Relaxed structures from a DFT study of C on As's site at the As core of the Frank partial of vacancy type in GaAs (F-43m)

They can include metastable forms and reference structures, such as a clean host or a free molecule. Learned potentials proposed many of the starting structures, and made any amorphous part.

The defect in the dipole's cell (As307CGa308, charge +1), relaxed in r2SCAN:
616
Lattice="21.3215 -21.2769 -1.8854 20.0624 21.2769 1.9412 0 0 16.0337" pbc="T T T"
As 23.972 -11.877 0.05
Ga 26.294 -11.049 0.033
As 26.297 -8.593 0.034
Ga 28.552 -7.645 0.016
As 33.068 -7.464 0.033
Ga 7.861 -6.636 0.041
As 28.523 -5.232 0.026
Ga 24.012 -4.549 0.04
As 7.904 -4.166 0.03
Ga 30.561 -3.897 0.037
As 35.278 -3.739 0.048
Ga 10.262 -3.605 -0.047
Ga 3.343 -2.957 0.028
As 24.101 -2.113 0.04
Ga 29.55 -1.712 0.036
Ga 26.371 -1.238 0.021
As 3.488 -0.473 0.039
As 37.707 -0.354 0.047
As 19.105 -18.34 0.091
Ga 21.492 -17.576 0.095
As 21.585 -15.114 0.072
Ga 23.943 -14.339 0.061
Ga 16.945 -14.092 0.075
As 16.998 -11.621 0.069
Ga 19.346 -10.941 0.063
Ga 12.431 -10.391 0.076
As 19.376 -8.488 0.062
As 12.441 -7.93 0.087
Ga 21.701 -7.752 0.05
Ga 14.796 -7.327 0.081
Ga 35.271 -6.265 0.051
As 21.707 -5.305 0.053
As 14.812 -4.871 0.103
Ga 17.175 -4.302 0.073
Ga 37.635 -2.851 0.054
As 17.218 -1.88 0.108
Ga 19.545 -1.159 0.077
As 12.642 1.872 0.342
Ga 10.867 4.638 0.586
Ga 9.466 7.566 1.803
As 7.351 6.179 1.922
As 14.103 7.58 1.905
As 9.535 10.014 1.894
As 16.299 11.01 1.946
Ga 11.687 11.326 1.917
Ga 27.478 -14.303 2.036
As 27.483 -11.804 2.045
As 29.774 -8.2 2.044
Ga 25.153 -7.775 2.039
Ga 31.897 -6.804 2.047
As 25.153 -5.324 2.041
Ga 27.417 -4.406 2.027
As 31.893 -4.291 2.042
As 4.5 -3.829 2.03
Ga 6.887 -3.157 2.034
Ga 34.055 -2.942 2.047
As 27.731 -1.973 2.03
Ga 22.993 -1.25 2.048
As 7.169 -0.641 2.021
As 34.065 -0.31 2.039
Ga 4.8 0.317 2.017
Ga 38.946 0.456 2.05
Ga 31.875 0.989 2.029
As 22.991 1.178 2.048
Ga 25.303 1.949 2.033
As 4.928 2.816 2.001
As 32.157 3.474 2.02
Ga 7.309 3.6 1.981
Ga 34.541 4.033 2.022
As 25.304 4.357 2.026
Ga 27.65 4.928 2.021
Ga 20.842 5.311 2.032
As 34.652 6.522 2.011
As 27.729 7.362 2.005
As 20.856 7.748 1.993
Ga 30.108 7.868 2.007
Ga 23.17 8.483 1.997
Ga 16.33 8.564 1.961
As 30.127 10.328 1.998
As 23.192 10.926 1.981
Ga 25.531 11.607 1.987
Ga 18.606 11.86 1.963
As 25.561 14.055 1.976
As 18.631 14.317 1.953
Ga 20.971 15.102 1.965
As 21.037 17.563 1.957
As 22.68 -18.406 2.106
Ga 17.936 -17.486 2.093
As 25.13 -15.149 2.069
As 18.062 -15.005 2.079
Ga 20.423 -14.274 2.077
As 20.478 -11.809 2.065
As 13.546 -11.326 2.068
Ga 22.815 -11.045 2.054
Ga 15.894 -10.697 2.071
Ga 29.71 -10.67 2.05
As 22.841 -8.587 2.051
As 15.915 -8.238 2.073
Ga 18.266 -7.607 2.066
As 8.965 -7.549 2.053
Ga 11.314 -6.935 2.059
As 18.284 -5.167 2.072
As 11.313 -4.437 2.06
Ga 20.604 -4.448 2.059
Ga 13.678 -3.897 2.083
As 20.679 -2.01 2.064
As 13.585 -1.421 2.084
Ga 16.033 -1.026 2.091
As 16.168 1.361 2.106
Ga 18.466 2.115 2.075
As 18.551 4.54 2.053
Ga 13.644 5.195 2.205
C 11.594 4.929 2.508
As 10.945 6.659 3.496
Ga 10.968 3.489 3.717
Ga 12.894 8.23 3.855
As 12.891 10.672 3.915
Ga 15.123 11.758 3.946
As 15.145 14.238 3.94
As 17.497 17.595 3.946
As 19.963 20.877 3.947
Ga 26.278 -11.053 4.044
As 26.285 -8.593 4.045
As 12.443 -7.919 4.038
Ga 28.523 -7.608 4.031
As 33.084 -7.503 4.039
As 28.507 -5.207 4.039
Ga 24.014 -4.55 4.047
Ga 30.558 -3.894 4.042
As 35.279 -3.747 4.047
Ga 3.345 -2.957 4.026
Ga 29.549 -1.709 4.02
Ga 26.373 -1.24 4.043
As 3.493 -0.474 3.998
Ga 1.154 0.398 3.994
As 30.535 0.492 4.037
Ga 35.356 0.513 4.035
As 26.403 1.142 4.045
Ga 21.855 2.023 4.045
As 8.572 2.685 3.963
As 35.617 3.047 4.031
Ga 3.75 3.654 4.004
As 28.739 4.116 4.044
As 21.915 4.457 4.046
Ga 31.126 4.479 4.037
As 15.148 4.58 4.04
Ga 24.227 5.193 4.047
Ga 17.426 5.39 4.025
As 31.213 6.94 4.016
Ga 33.576 7.487 4.018
As 24.279 7.624 4.003
As 17.457 7.809 3.986
Ga 26.619 8.281 3.988
Ga 19.754 8.602 3.997
As 26.648 10.717 3.986
As 19.755 11.045 3.974
Ga 29.022 11.262 3.998
Ga 22.082 11.803 3.981
As 22.12 14.259 3.971
Ga 24.473 14.974 3.981
Ga 17.461 15.125 3.954
Ga 19.865 18.399 3.956
As 19.107 -18.342 4.102
Ga 21.494 -17.582 4.108
As 21.584 -15.118 4.083
Ga 23.941 -14.344 4.072
Ga 16.942 -14.098 4.08
As 23.962 -11.88 4.061
As 16.997 -11.628 4.07
Ga 19.345 -10.943 4.069
Ga 12.437 -10.38 4.055
As 19.377 -8.492 4.065
Ga 21.702 -7.754 4.057
Ga 14.795 -7.314 4.063
Ga 7.855 -6.636 4.057
Ga 35.274 -6.277 4.055
As 21.71 -5.308 4.058
As 14.808 -4.853 4.064
Ga 17.174 -4.298 4.073
As 7.89 -4.161 4.06
Ga 37.634 -2.853 4.061
As 24.104 -2.115 4.051
As 17.216 -1.876 4.063
Ga 19.543 -1.152 4.053
As 37.706 -0.355 4.052
Ga 8.258 0.16 4.125
As 19.545 1.278 4.086
Ga 15.071 2.206 4.1
Ga 10.253 -3.638 4.167
Ga 12.636 -0.625 4.294
As 12.67 1.833 4.365
As 10.312 -1.22 4.822
Ga 28.617 1.824 4.798
Ga 9.709 7.138 5.755
As 9.657 9.75 5.825
Ga 29.751 -10.738 5.931
As 7.401 6.131 5.895
As 14.008 7.556 5.92
Ga 11.689 11.266 5.918
Ga 27.518 -14.33 6.035
As 27.502 -11.826 6.028
As 29.79 -8.247 5.993
Ga 25.15 -7.771 6.048
Ga 31.897 -6.815 6.03
Ga 27.415 -4.397 6.044
As 31.894 -4.296 6.043
As 4.461 -3.848 6.039
As 27.748 -1.967 6.043
As 34.125 -0.343 6.047
Ga 4.654 0.342 6.026
Ga 31.934 0.867 6.038
As 22.942 1.169 6.045
Ga 25.225 1.908 6.036
As 4.99 2.817 5.994
As 32.154 3.41 6.03
Ga 7.43 3.613 5.989
As 11.952 3.701 6.018
Ga 34.526 4.022 6.033
As 25.346 4.339 6.031
Ga 27.676 5.061 6.026
Ga 20.794 5.301 6.043
As 34.649 6.514 6.024
As 27.715 7.459 6.012
As 20.861 7.741 6
Ga 30.11 7.888 6.014
Ga 16.264 8.537 5.976
Ga 23.175 8.482 6.005
As 30.134 10.344 6.005
As 23.19 10.924 5.988
As 16.288 10.99 5.959
Ga 25.534 11.587 5.995
Ga 18.597 11.85 5.974
As 25.559 14.041 5.988
As 18.627 14.31 5.962
Ga 20.968 15.099 5.971
As 21.037 17.56 5.961
As 22.706 -18.405 6.111
Ga 17.934 -17.486 6.101
As 25.153 -15.153 6.067
As 18.059 -15.005 6.086
Ga 20.42 -14.274 6.083
As 20.475 -11.809 6.073
As 13.535 -11.307 6.073
Ga 22.811 -11.044 6.064
Ga 15.891 -10.706 6.068
As 22.839 -8.586 6.061
As 15.911 -8.252 6.056
As 8.968 -7.571 6.059
Ga 18.261 -7.617 6.068
Ga 11.351 -7.088 6.073
As 25.153 -5.32 6.051
As 18.282 -5.18 6.067
As 11.4 -4.657 6.074
Ga 20.6 -4.454 6.06
Ga 13.734 -4.005 6.107
Ga 6.824 -3.16 6.051
Ga 34.069 -2.963 6.052
As 20.654 -2.019 6.059
Ga 22.971 -1.259 6.051
Ga 16.199 -1.017 6.102
As 6.914 -0.624 6.051
Ga 38.954 0.453 6.058
Ga 18.425 2.125 6.1
As 18.48 4.551 6.063
Ga 13.985 5.13 6.071
As 13.849 -1.557 6.184
As 16.097 1.388 6.163
As 10.332 -1.198 7.348
Ga 28.617 1.825 7.27
As 10.886 6.572 7.813
Ga 12.833 8.161 7.932
As 12.886 10.631 7.928
As 15.142 14.235 7.95
Ga 26.296 -11.055 8.035
As 26.295 -8.597 8.043
Ga 28.552 -7.65 8.01
As 33.074 -7.486 8.042
As 28.522 -5.236 8.032
As 7.897 -4.168 8.043
Ga 30.559 -3.9 8.045
Ga 10.262 -3.637 7.98
Ga 3.345 -2.957 8.044
Ga 29.549 -1.714 8.047
Ga 26.371 -1.235 8.036
Ga 8.274 0.16 7.973
Ga 1.155 0.4 8.032
As 30.533 0.49 8.036
As 26.405 1.146 8.029
As 8.591 2.718 8.048
As 35.617 3.044 8.037
Ga 3.793 3.649 7.999
As 28.736 4.12 8.013
As 21.916 4.454 8.038
Ga 31.125 4.48 8.017
Ga 24.226 5.191 8.015
As 31.212 6.941 8.016
Ga 33.572 7.5 8.021
As 24.273 7.621 8.014
As 17.443 7.786 7.984
Ga 26.614 8.273 8.033
Ga 19.743 8.586 7.994
As 26.639 10.706 8.011
As 19.749 11.032 7.981
Ga 29.01 11.248 8.009
Ga 15.111 11.748 7.956
Ga 22.075 11.792 7.99
As 22.108 14.247 7.979
Ga 24.457 14.958 7.986
Ga 17.46 15.126 7.962
As 17.5 17.597 7.954
Ga 19.872 18.403 7.964
As 19.988 20.881 7.955
As 19.11 -18.338 8.105
Ga 21.502 -17.577 8.107
As 21.589 -15.114 8.085
Ga 23.949 -14.341 8.069
Ga 16.943 -14.092 8.087
As 23.973 -11.878 8.061
As 16.996 -11.623 8.076
Ga 19.343 -10.943 8.076
Ga 12.428 -10.402 8.091
As 19.374 -8.492 8.071
As 12.442 -7.945 8.1
Ga 21.699 -7.753 8.064
Ga 14.81 -7.388 8.072
Ga 7.857 -6.641 8.057
Ga 35.271 -6.273 8.064
As 21.707 -5.307 8.063
As 14.845 -4.954 8.074
Ga 24.011 -4.548 8.053
Ga 17.194 -4.328 8.081
As 35.279 -3.745 8.064
Ga 37.635 -2.853 8.07
As 24.103 -2.113 8.05
As 17.254 -1.908 8.103
Ga 19.571 -1.171 8.086
Ga 12.629 -0.626 8.126
As 3.49 -0.472 8.055
As 37.707 -0.356 8.064
Ga 35.356 0.511 8.059
As 19.592 1.261 8.063
Ga 21.887 2.02 8.061
Ga 17.375 5.36 8.085
Ga 14.984 2.152 8.242
As 15.075 4.543 8.16
Ga 10.91 3.781 8.354
As 12.607 1.733 8.979
Ga 9.559 7.434 9.703
As 7.392 6.15 9.936
As 9.575 9.922 9.852
Ga 11.693 11.296 9.916
Ga 27.481 -14.308 10.036
As 27.484 -11.81 10.044
Ga 29.713 -10.686 9.992
As 29.778 -8.213 10.027
Ga 25.153 -7.775 10.05
Ga 31.896 -6.807 10.045
Ga 27.418 -4.411 10.037
As 31.892 -4.293 10.05
As 4.491 -3.841 10.048
As 27.729 -1.977 10.043
Ga 4.795 0.311 10.038
Ga 31.872 0.988 10.045
Ga 25.316 1.948 10.049
As 4.993 2.809 10.027
As 32.155 3.473 10.037
Ga 7.408 3.592 10.04
Ga 34.539 4.032 10.038
As 25.299 4.356 10.04
Ga 27.646 4.926 10.036
Ga 20.827 5.307 10.045
As 34.65 6.521 10.026
As 27.727 7.359 10.021
As 14.096 7.658 9.953
As 20.846 7.744 10.011
Ga 30.105 7.863 10.023
Ga 23.163 8.479 10.014
Ga 16.344 8.585 9.99
As 30.123 10.322 10.014
As 23.187 10.923 9.998
As 16.308 11.024 9.969
Ga 25.527 11.602 10.004
Ga 18.614 11.866 9.981
As 25.557 14.051 9.993
As 18.634 14.321 9.971
Ga 20.974 15.104 9.981
As 21.039 17.564 9.974
As 22.691 -18.405 10.117
Ga 17.935 -17.483 10.106
As 25.132 -15.151 10.075
As 18.06 -15.001 10.094
Ga 20.423 -14.272 10.089
As 20.477 -11.807 10.08
As 13.545 -11.333 10.085
Ga 22.815 -11.044 10.067
Ga 15.898 -10.715 10.087
As 22.839 -8.586 10.066
As 15.922 -8.264 10.085
As 8.953 -7.566 10.069
Ga 18.269 -7.623 10.081
Ga 11.303 -6.971 10.077
As 25.151 -5.323 10.055
As 18.298 -5.185 10.084
As 11.314 -4.484 10.08
Ga 20.614 -4.456 10.074
Ga 13.719 -4.12 10.071
Ga 6.876 -3.184 10.056
Ga 34.053 -2.943 10.06
As 20.698 -2.019 10.076
As 13.704 -1.71 10.071
Ga 23.007 -1.252 10.064
Ga 16.094 -1.084 10.091
As 7.142 -0.676 10.051
As 34.063 -0.311 10.055
Ga 38.947 0.458 10.066
As 23.011 1.176 10.06
As 16.266 1.31 10.099
Ga 18.54 2.106 10.075
As 18.531 4.532 10.064
Ga 13.983 5.279 10.217
As 11.587 4.726 10.757
As 12.767 1.51 11.473
As 10.839 6.89 11.705
Ga 12.905 8.269 11.942
As 12.892 10.699 11.944
Ga 26.282 -11.049 12.05
Ga 28.532 -7.62 12.029
As 28.511 -5.216 12.046
Ga 3.343 -2.961 12.045
Ga 29.547 -1.712 12.032
As 3.49 -0.477 12.018
Ga 1.154 0.4 12.011
Ga 15.103 2.124 12.041
As 35.616 3.049 12.045
Ga 3.767 3.65 12.014
As 31.211 6.936 12.033
Ga 33.574 7.482 12.034
As 24.276 7.62 12.018
As 17.446 7.784 12.013
Ga 26.615 8.274 12.004
Ga 19.743 8.59 12.019
As 26.641 10.708 12.002
As 19.749 11.035 11.993
Ga 29.014 11.249 12.015
Ga 15.131 11.769 11.97
Ga 22.076 11.795 12
As 15.146 14.245 11.959
As 22.114 14.251 11.988
Ga 24.466 14.963 11.999
Ga 17.464 15.128 11.972
As 17.499 17.597 11.963
Ga 19.866 18.401 11.972
As 19.965 20.878 11.963
As 19.104 -18.339 12.113
Ga 21.49 -17.579 12.115
As 21.582 -15.116 12.095
Ga 23.94 -14.341 12.082
Ga 16.943 -14.096 12.1
As 23.964 -11.878 12.072
As 16.996 -11.625 12.097
Ga 19.346 -10.944 12.088
Ga 12.434 -10.39 12.074
As 26.288 -8.591 12.055
As 19.376 -8.492 12.089
As 12.445 -7.934 12.059
Ga 21.703 -7.755 12.076
As 33.072 -7.476 12.054
Ga 14.81 -7.371 12.092
Ga 7.851 -6.643 12.076
Ga 35.272 -6.267 12.071
As 21.71 -5.308 12.081
As 14.838 -4.933 12.094
Ga 24.016 -4.552 12.066
Ga 17.191 -4.327 12.087
As 7.887 -4.17 12.083
Ga 30.558 -3.896 12.052
As 35.278 -3.74 12.063
Ga 37.634 -2.85 12.077
As 24.105 -2.117 12.074
As 17.256 -1.907 12.076
Ga 19.572 -1.167 12.068
Ga 26.375 -1.245 12.063
Ga 12.684 -0.826 12.113
As 37.706 -0.353 12.067
As 30.533 0.49 12.055
Ga 35.356 0.515 12.051
As 26.401 1.138 12.068
As 19.588 1.265 12.093
Ga 21.885 2.021 12.059
As 8.557 2.591 12.108
As 28.735 4.112 12.059
As 15.19 4.507 12.147
As 21.909 4.455 12.06
Ga 31.123 4.476 12.053
Ga 24.221 5.191 12.062
Ga 17.455 5.356 12.083
Ga 10.254 -3.655 12.184
Ga 8.224 0.094 12.166
Ga 11.02 3.012 12.412
As 10.329 -1.231 12.805
Ga 28.614 1.821 12.819
Ga 9.533 7.32 13.807
As 9.598 9.861 13.848
As 7.343 6.134 13.924
Ga 11.683 11.305 13.94
As 27.485 -11.807 14.049
Ga 29.719 -10.69 13.982
As 29.78 -8.212 14.021
Ga 4.655 0.34 14.045
As 4.964 2.82 14.026
As 32.153 3.41 14.046
Ga 34.526 4.023 14.05
As 25.343 4.336 14.045
Ga 27.674 5.057 14.041
As 34.65 6.514 14.041
As 13.99 7.503 13.979
As 27.712 7.455 14.028
As 20.866 7.738 14.018
Ga 30.108 7.883 14.03
Ga 16.249 8.512 14.005
Ga 23.178 8.481 14.021
As 30.131 10.337 14.022
As 23.189 10.922 14.007
As 16.28 10.975 13.98
Ga 25.533 11.583 14.013
Ga 18.591 11.841 13.992
As 25.556 14.036 14.006
As 18.623 14.304 13.98
Ga 20.965 15.094 13.988
As 21.035 17.558 13.978
As 22.678 -18.405 14.125
Ga 17.935 -17.485 14.117
As 25.129 -15.149 14.087
As 18.061 -15.003 14.105
Ga 20.422 -14.272 14.1
Ga 27.481 -14.306 14.061
As 20.478 -11.808 14.093
As 13.535 -11.306 14.093
Ga 22.816 -11.044 14.081
Ga 15.891 -10.702 14.102
As 22.843 -8.586 14.08
As 15.909 -8.246 14.109
Ga 25.156 -7.773 14.066
As 8.968 -7.574 14.077
Ga 18.26 -7.615 14.094
Ga 11.35 -7.089 14.088
Ga 31.892 -6.794 14.054
As 25.156 -5.322 14.07
As 18.279 -5.176 14.102
As 11.402 -4.66 14.094
Ga 20.598 -4.454 14.086
Ga 27.422 -4.409 14.06
As 31.89 -4.28 14.06
Ga 13.742 -4.032 14.099
As 4.46 -3.85 14.057
Ga 6.823 -3.166 14.084
Ga 34.069 -2.955 14.069
As 20.651 -2.018 14.093
As 27.751 -1.976 14.062
As 13.87 -1.597 14.089
Ga 22.97 -1.26 14.076
Ga 16.215 -1.037 14.093
As 6.912 -0.636 14.11
As 34.126 -0.339 14.064
Ga 38.953 0.455 14.074
Ga 31.933 0.868 14.055
As 22.936 1.168 14.076
As 16.136 1.366 14.112
Ga 25.221 1.905 14.061
Ga 18.449 2.119 14.081
Ga 7.399 3.591 14.098
As 18.503 4.544 14.116
Ga 20.809 5.299 14.072
Ga 14.008 5.054 14.197
As 12.004 3.569 14.655
As 10.339 -1.183 15.326
Ga 28.616 1.825 15.292
Ga 12.655 -0.512 15.914
As 10.718 6.967 15.858
Ga 8.308 0.259 15.986
Ga 1.152 0.399 16.049
Ga 3.747 3.652 16.012
As 28.736 4.121 16.03
Ga 31.126 4.48 16.035
Ga 24.235 5.189 16.034
As 31.213 6.941 16.034
Ga 33.573 7.501 16.039
As 24.276 7.619 16.031
As 17.462 7.795 16
Ga 12.86 8.246 15.976
Ga 26.615 8.272 16.049
Ga 19.757 8.593 16.01
As 12.883 10.687 15.95
As 26.64 10.706 16.028
As 19.752 11.036 15.998
Ga 29.011 11.247 16.026
Ga 15.118 11.769 15.974
Ga 22.077 11.795 16.007
As 15.142 14.249 15.967
As 22.108 14.248 15.996
Ga 24.457 14.958 16.003
Ga 17.462 15.13 15.979
As 17.5 17.601 15.971
Ga 19.872 18.404 15.98
As 19.987 20.882 15.971
As 30.533 0.491 16.055
Ga 35.357 0.513 16.077
As 26.402 1.144 16.052
As 19.551 1.271 16.094
Ga 21.858 2.019 16.087
As 8.648 2.842 16.115
As 35.617 3.046 16.054
As 21.929 4.452 16.063
Ga 17.382 5.378 16.132
Ga 15.035 2.162 16.152
As 15.1 4.555 16.279
